First-principles data

rock-salt GaTe in Fm-3m by r2SCAN => average Bader volume of Ga 17.7 Å3, average Bader volume of Te 32.6 Å3
Ca5Ge2As6 in Pbam by r2SCAN => average Bader volume of Ca 14.3 Å3, average Bader volume of Ge 19.3 Å3, average Bader volume of As 34.4 Å3
Hf1 Zr2 in P-62m by r2SCAN => average Bader volume of Hf 25.7 Å3, average Bader volume of Zr 21.7 Å3
Ti1 Zr8 in I4/mmm by r2SCAN => average Bader volume of Zr 23.2 Å3, average Bader volume of Ti 18.2 Å3
Ir1 Mg1 Pd1 Sc1 in P4mm by r2SCAN => average Bader volume of Sc 9.8 Å3, average Bader volume of Mg 5.3 Å3, average Bader volume of Ir 25.7 Å3, average Bader volume of Pd 23.8 Å3
Bi2 Fe1 In1 O6 in R3 by r2SCAN+U => average Bader volume of Bi 18.5 Å3, average Bader volume of Fe 8.0 Å3, average Bader volume of In 11.7 Å3, average Bader volume of O 13.1 Å3
Nb2MoIr in P4/mmm by r2SCAN => average Bader volume of Nb 13.7 Å3, average Bader volume of Mo 17.4 Å3, average Bader volume of Ir 20.9 Å3
H3 K2 Rb1 in Immm by r2SCAN => average Bader volume of Rb 31.3 Å3, average Bader volume of K 24.6 Å3, average Bader volume of H 21.4 Å3
La2 Si1 in C2/m by r2SCAN => average Bader volume of La 30.9 Å3, average Bader volume of Si 29.5 Å3
Al3 Fe1 La3 Si2 in P-62m by r2SCAN => average Bader volume of La 22.4 Å3, average Bader volume of Fe 21.5 Å3, average Bader volume of Al 17.4 Å3, average Bader volume of Si 28.7 Å3
Se3 Sr1 Te1 in Pnma by r2SCAN+rVV10 => average Bader volume of Sr 21.0 Å3, average Bader volume of Te 24.4 Å3, average Bader volume of Se 34.0 Å3
Bi1 Ni1 O6 Pa1 in P312 by r2SCAN+U => average Bader volume of Bi 12.3 Å3, average Bader volume of Ni 8.7 Å3, average Bader volume of Pa 15.9 Å3, average Bader volume of O 13.3 Å3
Cd2 Cl5 Na1 in Cmcm by r2SCAN+rVV10 => average Bader volume of Na 9.2 Å3, average Bader volume of Cd 16.2 Å3, average Bader volume of Cl 31.5 Å3
Dy1 S2 Tl1 in R-3m by r2SCAN+rVV10 => average Bader volume of Tl 29.2 Å3, average Bader volume of Dy 15.6 Å3, average Bader volume of S 28.8 Å3
Ag1 Au14 Ge1 in Amm2 by r2SCAN => average Bader volume of Ag 15.4 Å3, average Bader volume of Au 17.9 Å3, average Bader volume of Ge 15.3 Å3
I1 O2 U1 in Cmcm by r2SCAN+rVV10 => average Bader volume of U 16.4 Å3, average Bader volume of O 14.7 Å3, average Bader volume of I 46.1 Å3
La4AsSe3 in Cmmm by r2SCAN+rVV10 => average Bader volume of La 23.4 Å3, average Bader volume of As 34.4 Å3, average Bader volume of Se 33.2 Å3
Al5 Pd6 Ti1 in Immm by r2SCAN => average Bader volume of Ti 9.4 Å3, average Bader volume of Pd 21.5 Å3, average Bader volume of Al 7.1 Å3
CuAl2-type Ta2Ni in I4/mcm by r2SCAN => average Bader volume of Ta 16.1 Å3, average Bader volume of Ni 14.2 Å3
Mn1 Rh6 Sn1 in P4/mmm by r2SCAN => average Bader volume of Mn 9.8 Å3, average Bader volume of Rh 15.2 Å3, average Bader volume of Sn 14.0 Å3
O9 Sb2 Sr4 in P2_1/c by r2SCAN => average Bader volume of Sr 16.3 Å3, average Bader volume of Sb 9.3 Å3, average Bader volume of O 14.6 Å3
Cu1 Se8 Zr4 in F-43m by r2SCAN => average Bader volume of Cu 15.4 Å3, average Bader volume of Zr 13.7 Å3, average Bader volume of Se 31.5 Å3
Np1 Pt1 in Cmcm by r2SCAN => average Bader volume of Np 21.1 Å3, average Bader volume of Pt 25.5 Å3
CsCl-type CsF by r2SCAN => average Bader volume of Cs 30.5 Å3, average Bader volume of F 17.5 Å3
Ru4 Si12 Tb3 in Cmce by r2SCAN => average Bader volume of Tb 15.7 Å3, average Bader volume of Ru 18.8 Å3, average Bader volume of Si 15.2 Å3
As12 Sn3 Sr14 in R3 by r2SCAN+rVV10 => average Bader volume of Sr 20.4 Å3, average Bader volume of Sn 26.6 Å3, average Bader volume of As 40.3 Å3
C15 LaRh2 in Fd-3m by r2SCAN => average Bader volume of La 19.5 Å3, average Bader volume of Rh 18.3 Å3
Ag2 Mg8 Ni1 in C2/m by r2SCAN => average Bader volume of Mg 8.2 Å3, average Bader volume of Ni 52.0 Å3, average Bader volume of Ag 47.5 Å3
C6H22B10Ge2 in P2/c by r2SCAN+rVV10 => average Bader volume of Ge 15.3 Å3, average Bader volume of B 6.0 Å3, average Bader volume of C 12.6 Å3, average Bader volume of H 8.9 Å3
Al1 Mo2 Ru1 in Immm by r2SCAN => average Bader volume of Mo 15.6 Å3, average Bader volume of Ru 20.3 Å3, average Bader volume of Al 6.6 Å3
Hf1 Pd5 Sc4 in P4/mmm by r2SCAN => average Bader volume of Sc 11.0 Å3, average Bader volume of Hf 13.7 Å3, average Bader volume of Pd 24.5 Å3
Ba1 Ge1 O4 Sr1 in P2_1/m by r2SCAN => average Bader volume of Ba 25.2 Å3, average Bader volume of Sr 16.9 Å3, average Bader volume of Ge 7.8 Å3, average Bader volume of O 17.2 Å3